Al₂GaZr [I4/mmm], neutral Al_Zr center, 36-atom cell / GGA-PBEsol / N(E) within ~0.4 eV of E_F: 0.322 states/eV per atom
GaPb₇Sn [P312] / r²SCAN / N(E) within ~0.4 eV of E_F: 0.426 states/eV per atom
AgMgPtZr [F4̄3m], Ta_Zr center, 1 in 8 / HISS / N(E) within ~0.4 eV of E_F: 0.480 states/eV per atom
Nb3Au2 [I4/mmm], W substituting for Nb (next to 2 Au and 12 Nb), 16.7% W / HSE12s / N(E) within ~0.4 eV of E_F: 0.478 states/eV per atom
As₂Nb₃P [Imm2] / GAM / N(E) within ~0.4 eV of E_F: 0.261 states/eV per atom
AgBaPdZn₂ [F222] / r²SCAN / N(E) within ~0.4 eV of E_F: 0.426 states/eV per atom
MnNi₄P₃Y₂ [P4̄m2], neutral v_P center (4-fold site), 40-atom cell / GGA-PBEsol / N(E) within ~0.4 eV of E_F: 0.684 states/eV per atom / degree of spin polarisation around E_F: 0.23 % / total magnetic moment per cell: 12.98 Bohr magnetons / maximum local spin moment: 2.912 Bohr magnetons
ScCr2Pd9 [P4/mmm] / TASK (remark: not the ground state) / N(E) within ~0.4 eV of E_F: 0.949 states/eV per atom / degree of spin polarisation around E_F: 37.05 % / maximum local spin moment: 3.848 Bohr magnetons
MgZrAu6 [C2/m], Ti substituting for Zr, 1 in 4 / r2SCAN+SOC / N(E) within ~0.4 eV of E_F: 0.372 states/eV per atom
C₅Hf₂Nb₂V [R3m], Mo_V center, 1 in 4 / HSE / N(E) within ~0.4 eV of E_F: 0.220 states/eV per atom
B₄Ta₃V [Cm] / r²SCAN / N(E) within ~0.4 eV of E_F: 0.247 states/eV per atom / energy relative to the composition-weighted average of TaB and VB in their Cmcm forms: 34.61 meV per atom
CaSn₄Sr₂Zn₃ [C222] / GGA-PBEsol / N(E) within ~0.4 eV of E_F: 0.288 states/eV per atom
Au₂CuPd₅ [Pbam], neutral v_Cu center, 32-atom cell / HSE / N(E) within ~0.4 eV of E_F: 0.586 states/eV per atom
RuNi5Cu2 [Immm] / LDA / N(E) within ~0.4 eV of E_F: 1.596 states/eV per atom / degree of spin polarisation around E_F: -1.84 % / maximum local spin moment: 0.049 Bohr magnetons
RuSc₂Zn₂ [I4/mmm], In_Zn center, 1 in 10 / GGA-PBEsol / N(E) within ~0.4 eV of E_F: 0.425 states/eV per atom
PdRh₂Se₄ [Fd3̄m], Ru_Rh center, 12.5% Ru / GGA-PBEsol / N(E) within ~0.4 eV of E_F: 0.543 states/eV per atom